DFT results

Calculations on orthorhombic B3 Mo2 [Imm2] with PBEsol yield a room-temperature resistivity of 16.9 μΩ cm. Calculations on cubic Cu4 Ir1 Nb1 [F4̄3m] with r2SCAN (remark: doubtful) yield a room-temperature resistivity of 30.5 μΩ cm. Calculations on RuCuAl2 [Cmmm] with r2SCAN yield a room-temperature resistivity of 12.7 μΩ cm. With r2SCAN, we obtain for tetragonal Ta3 V1 W2 [P4/mmm] a room-temperature resistivity of 13.9 μΩ cm. Calculations on hexagonal Ba3 Y1 [P6̄m2] with r2SCAN (remark: doubtful) yield a room-temperature resistivity of 267.3 μΩ cm. Calculations on orthorhombic NiSi [Pnma] (+4.5% equibiaxial strain in (001), other strain components zero) with r2SCAN yield a room-temperature resistivity of 11.7 μΩ cm. As measured, unstrained NiSi (Pnma) has a resistivity of 10.5 μΩ cm (298 K). Calculations on Sr2AuGe [Amm2] with r2SCAN yield a room-temperature resistivity of 65.0 μΩ cm. Calculations on tetragonal Al1 Ga1 Zr4 [I422] with PBEsol yield a room-temperature resistivity of 47.3 μΩ cm.